First-principles data

[HSE06-D3(BJ)//r2SCAN+rVV10] dimerized Si(100)-(2×1) with one terminal Si-Cl bond per dimer atom, etch step Cl2(g) → Cl (on the site's neighbour Si and the site's own Sn) + Cl (on the site's own Sn), with the surface's Si-Sn (the named bond) parted (the first reaction of Cl2 near the Sn-Si back bond of (*Si)2SnCl2; once the site has reacted with 1 Cl2; Sn in place of the reacting Si atom), periodic slab with a lateral area of 1.18 nm² (remark: not checked against measurements; includes the strain of a crowded layer): binding energy of the reactant to the surface (negative if bound) = -0.24 eV, product energy relative to the separated reactants = -2.04 eV
[RPBE//r2SCAN+rVV10] α-AlF3(01-12) with one added AlF3 unit, ligand transfer F* + Zn(CH3)2 → CH3* + ZnF(CH3), which hands CH3 to the added Al atom (originally bonded to 5 F), 1.92 nm² cell (remark: not checked against measurements): initial-state adsorption energy E_ads (negative values indicate binding) = 0.36 eV, reaction energy from the separated reactants to the separated products = 0.58 eV, energy of the adsorbed products relative to the separated reactants, before desorption = -0.15 eV, desorption energy (E_des) of the gas-phase product = 0.73 eV
[r2SCAN+rVV10] bare β-Si3N4(0001), reaction SiH(NMe2)3 → SiH(NMe2)2* + NMe2* (dissociative adsorption), periodic cell with a 1.50 nm² cross section (remark: not checked against measurements): initial-state adsorption energy ΔE_ads (negative if energetically favourable) = -3.96 eV, reaction energy ΔE (separated reactants → product) = -2.72 eV, ΔE from the isolated reactants to the product at the lowest-energy site found = -4.97 eV
[HSE06-D3(BJ)//r2SCAN+rVV10] (101)-oriented alpha-cristobalite SiO2 with a silanol number of 4.9 OH/nm2 (all single silanols), reaction Ge-O-H* + SiMe3(NMe2) → Ge-O-SiMe3* + HNMe2 (next cycle's ligand exchange; following O-H* + GeCl4 → O-GeCl3* + HCl and then O-GeCl3* + H2O → O-GeCl2(OH)* + HCl and then O-GeCl2(OH)* + H2O → O-GeCl(OH)2* + HCl and then O-GeCl(OH)2* + H2O → O-Ge(OH)3* + HCl; the grafted Ge is bonded to one O of the surface), periodic cell with a 1.63 nm² cross section (remark: not checked against measurements): initial-state adsorption energy ΔE_ads (negative if energetically favourable) = -0.99 eV, reaction energy from separated reactants to separated products = -1.02 eV, energy of reaction with all products still adsorbed, relative to the isolated reactants = -1.35 eV, desorption energy E_des of the gaseous product = 0.33 eV